r2SCAN run on Ag2In8Ga (space group C2/m) finished: electrons per atom (filled shells, Ag 4d) = 9.8, band centre from the Fermi level (filled shells, Ag 4d) = -5.27 eV, electrons per atom (filled shells, In 5s) = 1.3, band centre from the Fermi level (filled shells, In 5s) = -4.94 eV, electrons per atom (filled shells, In 5p) = 1.8, band centre from the Fermi level (filled shells, In 5p) = -3.32 eV